Calculations on the (11-20) facet of InGa3P4 [P3m1] (thickness t = 4.0 Å) with DFT-r2SCAN yield a conduction band minimum below the vacuum level of 3.75 eV. Calculations on the (110) facet of InN [F-43m] (thickness t = 5.4 Å) with revTPSS yield a conduction band minimum below the vacuum level of 4.49 eV. In the lab, InN (P63mc) shows an electron affinity of 5.8 eV (approximate value). Calculations on the (110) facet of Si-III (7.1 Å film with H-terminated surfaces) with DFT-PBE yield a conduction band minimum below the vacuum level of 3.58 eV. Calculations on a two-dimensional crystal of VF4 with RPBE yield a conduction band minimum below the vacuum level of 6.72 eV. With DFT-PBEsol, we obtain for the (11-20) facet of beta-CuCl (thickness t = 7.4 Å) a conduction band minimum below the vacuum level of 4.00 eV. Calculations on the (100) surface of Al5PAs4 [Imm2] (8.0 Å film) with HSE06+D3(BJ) yield a conduction band minimum below the vacuum level of 4.05 eV. Calculations on the (11-20) surface of Sn2GeSi [R3m] (6.4 Å film, hydrogen-capped) with DFT-HSE06 yield a conduction band minimum below the vacuum level of 3.14 eV. With HSE06@PBE, we obtain for a two-dimensional crystal of Bi3SbTe6 [Pm] (layer count 1) a conduction band minimum below the vacuum level of 4.10 eV. Calculations on the (100) surface of Ga3PSb2 [Imm2] (8.3 Å film) with DFT (LDA) yield a conduction band minimum below the vacuum level of 4.20 eV. Calculations on a sheet of alpha-PbO [P4/nmm] (3 layers) with DFT (LDA) yield a conduction band minimum below the vacuum level of 2.88 eV. With r2SCAN+D3(BJ)-ATM, we obtain for the (010) facet of Ga3AlAs2P2 [Cm] (thickness t = 3.9 Å) a conduction band minimum below the vacuum level of 3.65 eV. Calculations on the (001) facet of GeSiO4 [P2_1] (thickness t = 14.0 Å) with DFT-PBEsol yield a conduction band minimum below the vacuum level of 5.39 eV. With r2SCAN+D3(BJ), we obtain for the (11-20) surface of Al3PAs2 [P3m1] (4.0 Å film) a conduction band minimum below the vacuum level of 3.62 eV. Calculations on the (010) surface of SiO2 [Cc] (13.2 Å film) with DFT-PBE yield a conduction band minimum below the vacuum level of 4.92 eV. Experiment gives SiO2 (amorphous) an electron affinity of 0.9 eV (298 K). Calculations on a two-dimensional crystal of Nb2SeS3Br4 [Cm] (number of layers: 3) with r2SCAN+rVV10 yield a conduction band minimum below the vacuum level of 4.27 eV. Calculations on the (100) facet of SnSi3 [Pmma] (7.9 Å film with H-terminated surfaces) with DFT-PBEsol yield a conduction band minimum below the vacuum level of 3.77 eV.